Computed values

r²SCAN+rVV10 predicts that a neutral Sr vacancy (site 2 of 2) in Sr3MnN3 (Cmcm) (28-atom cell) has a total spin magnetic moment of the cell of 0.001 μB and a maximum local spin moment of 1.430 μB. DFT (PBEsol) predicts that In2S3 (100) (Imm2) (d_slab = 11.8 Å) has a surface energy σ of 0.4 J/m². HSE06 hybrid DFT predicts that gallium at the tantalum position in L12 Co3Ta (1 out of 8) (remark: doubtful: it includes the strain energy of another functional's geometry) has a substitutional energy of 0.9 eV. DFT (PBEsol) predicts that the (001) surface of Ni8SnAs2 (P-1) (18.0 Å film) has a surface energy σ of 1.7 J/m². DFT (PBEsol) gives AlZn3Zr4 (110) (P4/mmm) (d_slab = 6.5 Å) a work function of 3.8 eV. DFT (PBEsol) predicts that PdAu3Cu2In3 (P-62m) (remark: without LO-TO splitting) has a maximum zone-center phonon frequency (no LO-TO splitting) of 198 1/cm. DFT (PBEsol) predicts that Heusler SnNi2U (110) (d_slab = 6.8 Å) has an electronic density of states near the Fermi level (within about 0.2 eV) of 1.830 states/eV per atom, a spin polarisation in the vicinity of the Fermi level of 48.69 % and a maximum local spin moment of 1.891 μB. r²SCAN50 gives a neutral Fr vacancy in FrAgS (Cmcm) (24-atom cell) a computed E_gap (HOMO-LUMO) of 0.000 eV. r2SCAN meta-GGA gives AlGa4In2ScAs8 (Pm) a formation energy per atom of -0.5 eV/atom. DFT (PBEsol) gives Ga2Sc2La (Fmmm) an electronic density of states near the Fermi level (within about 0.4 eV) of 1.029 states/eV per atom. SCAN+rVV10 predicts that a neutral indium vacancy in InPtZr (F-43m) (24-atom simulation cell) has an electronic density of states near the Fermi level (within about 0.4 eV) of 1.108 states/eV per atom. DFT (PBEsol) gives the (010) surface of Pd2Au3Sn2 (C2/m) (8.7 Å film) a surface energy σ of 1.1 J/m². r²SCAN+D3(BJ) gives a sheet of TeSe2 (R-3m) (2 layers) (remark: doubtful: the reference from which the result counts may be unsound) a valence band maximum below the vacuum level of 5.7 eV. r2SCAN meta-GGA gives tin at the germanium position (site 1 of 2) in Si4CGe3 (P-4m2) (1 out of 12) an electronic density of states near the Fermi level (within about 0.4 eV) of 0.082 states/eV per atom. vdW-DF2 gives Pt4Co3W2 (100) (C2/m) (d_slab = 12.1 Å) an electronic density of states near the Fermi level (within about 0.2 eV) of 0.932 states/eV per atom, a spin polarisation in the vicinity of the Fermi level of -19.88 % and a maximum local spin moment of 1.508 μB. MVS gives the (010) surface of Mg2ZnTe3 (Cc) (13.4 Å film) a valence band maximum below the vacuum level of 6.3 eV. N12 gives neutral phosphorus on the germanium site in Ca2GeP2 (Cmc21) (30-atom cell, μ_i = μ_i(pure element)) (remark: doubtful: it includes the strain energy of another functional's geometry) a formation enthalpy of 0.6 eV. r2SCAN meta-GGA predicts that a neutral vanadium vacancy (next to 8 Pd and 4 V) in Pd7V5 (C2/m) (36-atom simulation cell) (remark: doubtful) has an electronic density of states near the Fermi level (within about 0.4 eV) of 0.860 states/eV per atom, a spin polarisation in the vicinity of the Fermi level of 6.12 %, a total spin magnetic moment of the cell of 9.164 μB and a maximum local spin moment of 1.850 μB. rev-vdW-DF2 gives I substituting for At in GeBrAt (P3m1) (1 in 9) a substitutional energy of -0.4 eV. WC predicts that AlPdAg5 (P1) (remark: doubtful: it includes the strain energy of another functional's geometry) has an E_mix (ref. Ag6Al and Pd6Al, both R-3) of -22.49 meV atom⁻¹. HSE06 hybrid DFT predicts that La substituting for Hf in HfNi2Si2 (I4/mmm) (1 in 5) has an electronic density of states near the Fermi level (within about 0.4 eV) of 0.372 states/eV per atom. MACE-MPA-0 (machine-learned potential) predicts that GaAg2SrGe (I4mm) has a formation energy per atom of -0.3 eV/atom. DFT (PBEsol) gives Al4Ti12C7P (P-3m1) (intermediate pair configuration) an electronic density of states near the Fermi level (within about 0.4 eV) of 0.365 states/eV per atom. DFT (PBEsol) predicts that a neutral rubidium vacancy (10-fold site) in AuRb5O2Po (P4/mmm) (36-atom simulation cell) has a total spin magnetic moment of the cell of 1 μB and a maximum local spin moment of 0.105 μB.